DFT results

infinite-layer SrCuO2, Mo_Sr, 1 in 8 | PBEsol+U (remark: doubtful: the run may have ended in a false, metastable or unconverged electronic or spin state) | density of states within about 0.4 eV of the Fermi energy: 0.182 states/eV per atom | spin polarisation of the electronic states near the Fermi level: -15.81 % | net spin magnetization integrated over the cell: 0.250 μB | maximum spin magnetic moment on a single atom: 0.270 μB
MnFe4B2P in Fmmm, Cr substituting for Mn, 1 in 4 | HSE (remark: doubtful: it includes the strain energy of another functional's geometry) | substitution energy E_sub: 0.6 eV